According to PBEsol, Na2Mg2SbP in P4mm (1/1 superlattice) has a formation energy per atom of -0.53 eV/atom.